DFT results

| compound | symmetry | case | functional | remark | result |
|---|---|---|---|---|---|
| Sn₃Ge₂SiN₈ | #160 | neutral N vacancy (site 3 of 4), calculated in a cell of 56 atoms | HISS | doubtful | net spin moment of the cell 1 μB |
| CoTeO₃ | #62 | - | DFT-HSE06 | not the ground state | bulk modulus 93 GPa |
| SrMn2C2 | I4/mmm | - | DFT-r2SCAN | - | density of states within about 0.2 eV of the Fermi level 0.350 states/eV per atom; spin polarisation near the Fermi level -44.63 %; largest spin moment on one atom 2.173 μB |
| CsCuBi2S4 | P21/m | Te substituting for S (next to 4 Bi), 1 in 16 | DFT-PBEsol | - | substitution energy 0.60 eV |